DFT results

compound	symmetry	case	theory	remark	net spin on the atom (in its Voronoi cell) [electrons]
elemental silicon	-	Au–C complex (AuSi–CSi), charge 0, spin 1/2, about Cs symmetry, nucleus: Si with 4 Si at 2.35 to 2.38 Å, 7.63 Å from the atom with the most spin, mean of 2 alike	PBEsol on HSE06 geometries	-	0.017
4H-SiC	P63mc	vacancy of Si next to interstitial F, 4H polytype, charge -1, spin 1, on the hexagonal site of Si, about Cs symmetry, nucleus: Si with 4 C at 1.81 to 1.90 Å, 1.81 Å from the atom with the most spin, mean of 2 alike	PBEsol on HSE06 geometries	-	0.010
beta-trisilicon tetranitride	P6_3/m	C–O complex (CSi–ON), charge -2, spin 1/2, on the N site with 3 Si at a mean 1.74 Å, about C1 symmetry, nucleus: Si with 1 O at 1.64 Å, 3 N at 1.75 to 2.08 Å and 1 C at 1.95 Å, 1.95 Å from the atom with the most spin	PBEsol on HSE06 geometries	-	0.000
monoclinic HfO2	P21/c	vacancy of O next to a vacancy of O, charge -1, spin 1/2, on the O site with 4 Hf at a mean 2.20 Å and the O site with 4 Hf at a mean 2.20 Å, about Ci symmetry, nucleus: Hf with 6 O at 2.05 to 2.26 Å, 3.42 Å from the atom with the most spin, mean of 2 alike	DD-PBE0 on HSE06 geometries	-	0.019
quartz (silicon(IV) oxide)	P3_221	C–H complex (C_{Si}–H_{i}), charge 0, spin 1/2, about C1 symmetry, nucleus: Si with 4 O at 1.60 to 1.65 Å, 2.67 Å from the atom with the most spin	DD-PBE0 on HSE06 geometries	this charge is never the stable one	0.003